Computed values

[MS-B86bl] TiW4Si10 (space group I4/mmm) (remark: doubtful: it includes the strain energy of another functional's geometry): formation energy = -0.3 eV/atom
[HSE] orthorhombic VRh2 (space group Pnma) (remark: doubtful: it includes the strain energy of another functional's geometry): formation energy = -0.5 eV/atom
[GGA-PBEsol] rhombohedral Ni3Sn2 (space group R-3m): formation energy = -0.3 eV/atom; vs observed: Ni3Sn2 (γ): formation enthalpy = -192.3 kJ/mol
[HSE] Mg3PdAl3Sn2 (space group P-62m): formation energy = -0.3 eV/atom